rhombohedral BiScSe2Te (R3m, No. 160)
functional: GLLB-SC
theoretical Eg (direct): 2.344 eV

B1 CdO
functional: WC
remark: doubtful
density of states within about 0.2 eV of the Fermi energy: 0.041 states/eV per atom

rhombohedral GeBi2Se2Te2 (R3m, No. 160)
functional: rVV10
density: 6.860 g/cc
mean NN distance: 2.981 Å
lattice parameter a: 4.294 Å
c-axis length: 41.10 Å
Bi-site bond length averaged over the 6 nearest neighbours: 3.071 Å

triclinic Ba3NbV2O9 (P1, No. 1)
functional: PBE+U
volume per atom: 14 Å^3/atom